## CsZn2HP2O8 (#64)
r²SCAN results
shear modulus: 19.3 GPa
modulus of elasticity: 50.4 GPa
Poisson's ratio (μ): 0.30
theoretical density: 3.69 g/cc
bulk modulus under hydrostatic loading: 41.9 GPa
A_U: 0.42

## Y2RhAs (#38)
r²SCAN results
total solar absorptance of an opaque surface: 50 %
T_lum (film thickness 10 nm): 26 %
width of the hyperbolic region: 0.00 eV
average interband contribution to Im(ε) in the 800–2500 nm range: 29

## BaRhBiSb (#63), recoil-free γ-ray resonance absorption by antimony-121
r2SCAN+rVV10 results
Sb isomer shift δ (vs. InSb): -0.54 mm/s
antimony nuclear quadrupole coupling e²Qq: -12.85 mm/s
V_zz at the Sb nucleus: 29.3 ×10²¹ V/m²
Sb-site field-gradient asymmetry parameter: 0.59

## Ba2ZrSnO6 (#225)
r²SCAN results
maximum oxygen nuclear quadrupole resonance (NQR) frequency: 0.897 MHz

## Ba2MnScO6 (Fm-3m)
r2SCAN+U results
mean atomic volume: 13.1 Å3/atom

## 4H-ZnS (P63mc)
HSE results
calculated direct gap E_g^dir: 3.41 eV
calculated E_g (with SOC): 3.39 eV
experimental value: band gap = 3.85 eV (4H)

## Ti3Co4Sn (#123)
r²SCAN results
μ_Co: 1.34 μB

## PrNi4Cd (#216)
r²SCAN results
formation enthalpy: -0.22 eV/atom